DFT results

GGA-PBEsol run on MoSnTe4 (space group P2/m, no. 10) finished: density of states within about 0.2 eV of the Fermi level = 0.656 states/eV per atom